{"formula": "β-yttrium disilicate", "xc": "DFT (PBE)", "minimum nearest-neighbour distance [angstrom]": 1.638}
{"formula": "Sn2GeTe3Se3", "case": "isolated sheet", "xc": "DFT (PBE)", "formation enthalpy [eV/atom]": -0.11}
{"formula": "γ′-Co3Nb", "case": "Co_Nb^{×} center, supercell size: 32 atoms", "xc": "DFT (PBEsol)", "average outward displacement of the defect's nearest neighbors [angstrom]": -0.068, "max. displacement of host atoms [angstrom]": 0.068}
{"formula": "titanium oxybromide (TiOBr)", "sg": "Pmmn, #59", "case": "Te_Br center, x_Te = 12.5%", "xc": "r2SCAN+rVV10", "density of electronic states g(E) within roughly 0.4 eV on either side of the Fermi level [states/eV per atom]": 0.522}
{"formula": "CaF2-type cobalt disilicide", "case": "(110) facet, d_slab = 11.4 Å", "xc": "DFT (PBE)", "E_surf [J/m^2]": 1.68}
{"formula": "ordered Sr3Al0.5Ga0.5N3", "sg": "P-6, #174", "xc": "PW91", "calculated bandgap [eV]": 0.55}
{"formula": "CrB-type zirconium monosilicide", "case": "Va_Zr^{×} center, supercell size: 24 atoms", "xc": "DFT (PBE)", "average outward displacement of the defect's nearest neighbors [angstrom]": -0.055, "max. displacement of host atoms [angstrom]": 0.090}
{"formula": "rutile (titanium dioxide)", "case": "(100) facet, d_slab = 11.6 Å", "xc": "WC", "calculated bandgap [eV]": 2.03, "experimental value": "bulk TiO2 (rutile, P42/mnm): band gap = 3.1 eV"}
{"formula": "Mg2CdZn3O6", "sg": "P3m1", "xc": "DFT-LDA", "remark": "doubtful: it includes the strain energy of another functional's geometry", "formation enthalpy [eV/atom]": -1.99}
{"formula": "K2Sb4S7", "sg": "C2/c, #15", "case": "Sb_K^{×} center, 26-site supercell, all Δμ = 0 relative to the elemental phases", "xc": "r2SCAN meta-GGA", "remark": "doubtful", "formation enthalpy [eV]": 3.46}
{"formula": "fcc silver", "case": "(001) facet, d_slab = 12.4 Å", "xc": "DFT (PBE)", "E_surf [J/m^2]": 0.81, "experimental value": "Ag (Fm-3m): mean surface energy = 1.12 J/m² (polycrystal)"}
{"formula": "ilmenite-type magnesium metastannate", "sg": "R-3, #148", "case": "(0001) facet, d_slab = 9.5 Å", "xc": "BLYP+D3(BJ)", "valence band maximum below the vacuum level [eV]": 5.77}
{"formula": "ordered GaAs0.5Sb0.5", "sg": "Pmc21, #26", "xc": "DFT (PBE)", "formation enthalpy [eV/atom]": -0.22}
{"formula": "CoCd3Se2S2", "sg": "Amm2, #38", "xc": "r2SCAN meta-GGA", "maximum site-projected spin moment [Bohr magnetons]": 2.498}
{"formula": "Ta6Mo", "sg": "C2/m", "case": "(001) surface, 14.5 Å film", "xc": "DFT (PBEsol)", "density of electronic states g(E) within roughly 0.2 eV on either side of the Fermi level [states/eV per atom]": 1.086}
{"formula": "Pb3S2Se", "sg": "I4/mmm, #139", "case": "(110) facet, d_slab = 6.1 Å", "xc": "DFT (PBEsol)", "remark": "doubtful: it includes the strain energy of another functional's geometry", "E_surf [J/m^2]": 0.22}